Formula  Space group  Method  Remark  Result  experiment
LiInS2  P-3m1  HSE06  -  computed smallest direct gap 3.463 eV  LiInS2 (orthorhombic, Pna21): band gap 3.57 eV
Ga5N2As3  R3m, #160  PBEsol  without LO-TO splitting  maximum zone-center phonon frequency (no LO-TO splitting) 601 cm^-1  -